Simulation summary

We ran LAK on r²SCAN geometries on an O atom (bonded to 1 In, 1 Ga and 2 Zn; to 1 In, 1 Ga and 1 Zn without the defect; 2.54 Å from the defect) at interstitial H (charge -1; as H on metal; nearest metals Zn at 1.6 Å, Ga at 1.7 Å, Zn at 3.0 Å, Zn at 3.2 Å and Ga at 3.3 Å) in amorphous InGaZnO4 (a-InGaZnO4) (remark: such values missed their lab check; a learned potential made the glass; usually not the lowest form at this charge) and found that its oxygen-17 quadrupolar coupling C_Q is 3.28 MHz.